Relaxed structures from a DFT study of the reaction H2O2* + Cl* → OOH* + HCl* on Ir(111) precovered with 7.8 Cl per nm²

They can include metastable forms and reference structures, such as a clean host or a free molecule. Learned potentials proposed many of the starting structures, and made any amorphous part.

A slab (Cl8Ir96), relaxed in rev-vdW-DF2 with the first 64 atoms held:
104
Lattice="10.9144 0 0 -5.4572 9.4522 0 0 0 30" pbc="T T F"
Ir 1.364 0.788 6
Ir 4.093 0.788 6
Ir 6.822 0.788 6
Ir 9.55 0.788 6
Ir 0 3.151 6
Ir 2.729 3.151 6
Ir 5.457 3.151 6
Ir 8.186 3.151 6
Ir -1.364 5.514 6
Ir 1.364 5.514 6
Ir 4.093 5.514 6
Ir 6.822 5.514 6
Ir -2.729 7.877 6
Ir 0 7.877 6
Ir 2.729 7.877 6
Ir 5.457 7.877 6
Ir 0 0 8.228
Ir 2.729 0 8.228
Ir 5.457 0 8.228
Ir 8.186 0 8.228
Ir -1.364 2.363 8.228
Ir 1.364 2.363 8.228
Ir 4.093 2.363 8.228
Ir 6.822 2.363 8.228
Ir -2.729 4.726 8.228
Ir 0 4.726 8.228
Ir 2.729 4.726 8.228
Ir 5.457 4.726 8.228
Ir -4.093 7.089 8.228
Ir -1.364 7.089 8.228
Ir 1.364 7.089 8.228
Ir 4.093 7.089 8.228
Ir 0 1.575 10.456
Ir 2.729 1.575 10.456
Ir 5.457 1.575 10.456
Ir 8.186 1.575 10.456
Ir -1.364 3.938 10.456
Ir 1.364 3.938 10.456
Ir 4.093 3.938 10.456
Ir 6.822 3.938 10.456
Ir -2.729 6.301 10.456
Ir 0 6.301 10.456
Ir 2.729 6.301 10.456
Ir 5.457 6.301 10.456
Ir -4.093 8.665 10.456
Ir -1.364 8.665 10.456
Ir 1.364 8.665 10.456
Ir 4.093 8.665 10.456
Ir 1.364 0.788 12.684
Ir 4.093 0.788 12.684
Ir 6.822 0.788 12.684
Ir 9.55 0.788 12.684
Ir 0 3.151 12.684
Ir 2.729 3.151 12.684
Ir 5.457 3.151 12.684
Ir 8.186 3.151 12.684
Ir -1.364 5.514 12.684
Ir 1.364 5.514 12.684
Ir 4.093 5.514 12.684
Ir 6.822 5.514 12.684
Ir -2.729 7.877 12.684
Ir 0 7.877 12.684
Ir 2.729 7.877 12.684
Ir 5.457 7.877 12.684
Ir 5.468 0.006 14.942
Ir -1.347 2.361 14.886
Ir 4.096 2.352 14.88
Ir 6.834 2.357 14.877
Ir -0.01 4.72 14.915
Ir 2.746 4.72 14.903
Ir 5.466 4.742 14.893
Ir 8.181 4.731 14.937
Ir -4.086 7.078 14.948
Ir 1.365 7.102 14.91
Ir 4.082 7.088 14.944
Ir -2.731 9.431 14.887
Ir 5.461 9.441 14.857
Ir 8.185 0.006 14.95
Ir 1.382 2.371 14.952
Ir -1.349 7.09 14.96
Ir 5.496 1.57 17.047
Ir 6.821 3.969 17.042
Ir -4.107 8.652 17.048
Ir 0.041 1.559 17.061
Ir 2.731 1.556 17.106
Ir 8.218 1.583 17.082
Ir -1.341 3.912 17.1
Ir 1.382 3.903 17.096
Ir 4.078 3.931 17.054
Ir -0.012 6.307 17.079
Ir 2.75 6.303 17.071
Ir -1.374 8.668 17.102
Ir 4.098 8.673 17.078
Ir -2.705 6.294 17.163
Ir 5.445 6.3 17.155
Ir 1.374 8.671 17.163
Cl 10.857 0.042 19.039
Cl 5.433 3.127 18.972
Cl 1.371 5.453 19.008
Cl 3.422 0.397 19.146
Cl 8.824 2.803 19.136
Cl -2.441 6.311 19.456
Cl 5.133 6.296 19.452
Cl 1.454 8.801 19.471
